DFT results

HSE06 hybrid DFT predicts that TiLi2K2S4 in P1 has an E_onset (α = 10 μm⁻¹) of 3.428 eV, an optical reflectance for 589 nm light of 13.96 %, a refractive index at 589 nm of 2.182, a k (589 nm) of 0.139, a refractive index at 193 nm of 1.911 and a k (193 nm) of 0.968.